Calculated properties

* baddeleyite (zirconium dioxide), substitutional Ga on the Zr site complexed with an O-site vacancy (GaZr–VO), charge +1, on the O site with 3 Zr at 2.05 to 2.16 Å, atom: O with 1 Ga at 1.99 Å and 3 Zr at 2.14 to 2.49 Å, 2.0 Å from the defect: r²SCAN ΔSCF (remark: such values missed their lab check) core-level O 1s binding-energy shift (relative to the same site in the perfect crystal) 0.37 eV, core-level O 1s binding-energy shift (relative to the mean over O's sites in the perfect crystal) 0.60 eV, initial-state part of the O 1s shift (relative to the same site in the perfect crystal) 0.50 eV, final-state (screening) part of the O 1s shift (relative to the same site in the perfect crystal) -0.13 eV
* H2* → 2 H* on O-precovered Rh(111) (9.9 O/nm²), slab area 1.01 × 10⁻¹⁴ cm² per cell: rev-vdW-DF2 (remark: the layer rearranges into a higher form than its reference, and a lower one may exist; the search may have missed a lower arrangement of the layer; getting through the layer probably has a higher barrier) H-H distance in the transition state (breaking bond) 1.24 Å, magnitude of the transition state's imaginary frequency (rigid slab) 751 cm-1, net Bader charge on the adsorbate in the transition state 0.03 e, zero-point correction to the forward barrier -0.01 eV
* silicon [No. 194], substitutional Sb on the Si site at the I3 (T2) (0001) stacking fault, charge state +1, relative to its bulk site: r²SCAN (VASP) (remark: not checked against measurements) site energy (1.2 Å from the fault's middle, in hexagonal stacking) -0.007 eV, site energy (2.0 Å from the fault's middle, in cubic stacking) 0.041 eV, site energy (4.3 Å from the fault's middle, in cubic stacking) 0.041 eV, site energy (5.1 Å from the fault's middle, in hexagonal stacking) -0.002 eV, site energy (13.8 Å from the fault's middle, in hexagonal stacking) -0.001 eV
* the aqueous cleavage of the In-O bond of InF2(H2O)-OIn(OH)2(H2O) (a cluster model of In2O3) by HCl, 3 further explicit waters, etchant at 1 mol/L, its parts already together, a path on which the metal first binds the new group: ωB97M-V/C-PCM//B3LYP-D4 (remark: this method missed its lab check; the change with temperature is unreliable; the metal has fewer neighbors than in many solids, so may react far more easily than its film; the metal may hold too few waters; ωB97M-V's barriers on metals are below measured ones; forms with a further bridge, which can be much lower, were left out) log10 of the Eyring rate per bond in s⁻¹ (80 °C, 1 mol/L of preassociated etchant) 2.9
* single Bi atom on Se-deficient freestanding monolayer 1T-HfSe2, one Se atom removed from the top surface, adsorbed state for incidence from below: r²SCAN+rVV10 Bader charge of Bi 0.28 e, shortest Bi-Se distance 2.65 Å, shortest Bi-Hf distance 3.12 Å
* I41/amd TiO2 (anatase) as a freestanding (101) slab 4 cation layers thick, double-sided adsorption, 5 H2O per side per (2×1) cell of 39 Å²: PBEsol on r²SCAN+rVV10 geometries (remark: not checked against measurements; some molecules are loosely bound and turn easily; sensitive to the arrangement of H) magnitude of the difference between its faces' vacuum levels 0.02 eV
* gas-phase reaction GeCl3(Me-amd) → GeCl2(Me-amd) + Cl, Me-amd: N,N'-dimethylacetamidinato: CCSD(T)//PBE0-D3(BJ) bond dissociation enthalpy at 298 K 368.2 kJ/mol
* indium gallium zinc oxide [No. 160], substitutional Co on the In site (CoIn), ordered structure, neutral defect, directionally averaged: HSE06 (partly with r²SCAN force constants) + T-matrix and Boltzmann transport (remark: the same calculation in r2SCAN missed its lab check; the real, disordered material conducts heat much less well) threshold defect concentration (lowering the lattice thermal conductivity at 300 K by 10%) 1.6e+20 cm⁻³